crystal  space group  system  functional  remark  result
Ca2LaAgF8  I4/mmm  Y substituting for Ca, 1 in 4  HSE06  doubtful: it includes the strain energy of another functional's geometry  substitution energy 1.10 eV
LiAuH$_{2}$  R$\bar{3}$m, no. 166  (11$\bar{2}$0) surface, d$_{slab}$ = 14.1 Å  PBEsol  -  electron affinity χ 4.17 eV
Ba$_{3}$Nb$_{2}$CrO$_{9}$  P$\bar{3}$m1, no. 164  -  SevenNet-0 (machine-learned potential)  -  mean atomic volume 14.0 Å³ per atom
MgZn$_{3}$STe$_{3}$  Amm2, no. 38  neutral $\mathrm{V_{Mg}}$ center, 32-atom supercell  HSE06  -  calculated largest eigenvalue gap in the neighborhood of the Fermi level 0.756 eV; calculated electronic gap between occupied and empty levels 0.000 eV; net spin magnetisation per cell 2 μ_B; largest single-site spin moment (m$_{max}$) 0.270 μ_B
In4GaP5  I-4m2  -  r2SCAN+D3(BJ)  -  effective mass of electrons 0.09 m_0
Sc$_{3}$RuGa$_{2}$Al$_{3}$  P$\bar{6}$2m, no. 189  (10$\bar{1}$0) surface, d$_{slab}$ = 17.2 Å  r2SCAN  -  average nearest-neighbor distance 2.634 angstrom; z$_{max}$ − z$_{min}$ of the slab's atomic positions 15.96 angstrom; shortest interatomic distance 2.516 angstrom
SrCo2Ga2  I4/mmm  neutral Co-on-Ga antisite, 25-atom cell  r2SCAN  -  near-Fermi-level density of states (DOS, window half-width ≈ 0.4 eV) 0.659 states/eV per atom; spin polarization P close to the Fermi level -28.43 %; net spin magnetisation per cell 14.1 μ_B; largest single-site spin moment (m$_{max}$) 1.854 μ_B
InSiTe$_{3}$  P$\bar{3}$1m, no. 162  $\mathrm{Ga_{Te}}$ center, site fraction 1/18  r2SCAN  doubtful: it includes the strain energy of another functional's geometry  substitution energy 1.77 eV